DFT results

| Formula | Space group | Theory | Effective mass of electrons [mₑ] |
|---|---|---|---|
| Ba4SeCl6 | Imm2 | r2SCAN+rVV10 | 1.00 |
| CsTiPS5 | P-1 | r2SCAN+rVV10 | 3.20 |
| AsCdNi2O6 | P1 | r2SCAN+U | 7.70 |
| Ba2InNpO6 | Fm-3m | r2SCAN meta-GGA | 2.30 |
| Cl3H2K | C2/c | r2SCAN meta-GGA | 0.45 |
| K2Na2P4O12·2H2O | P-1 | r2SCAN meta-GGA | 0.54 |
| BrI2V | Amm2 | r2SCAN+U+rVV10 | 9.30 |
| NaTl2InBr6 | R-3 | r2SCAN+rVV10 | 0.87 |
| ZrH2Po | R3m | r2SCAN meta-GGA | 0.34 |
| Hf5K4O12 | P-3m1 | r2SCAN meta-GGA | 1.30 |
| KAgCo2Cl6 | C2/c | r2SCAN+U+rVV10 | 31.00 |
| khibinskite (K2O7Si2Zr) | - | r2SCAN meta-GGA | 2.10 |
| SrMnGe2S6 | C2/c | r2SCAN+rVV10 | 3.30 |
| HfZrO4 | P21/c | r2SCAN meta-GGA | 1.00 |
| AsBa2F7 | C2/c | r2SCAN meta-GGA | 3.20 |
| Mg2MnO8P2 | P2_1/c | r2SCAN+U | 0.51 |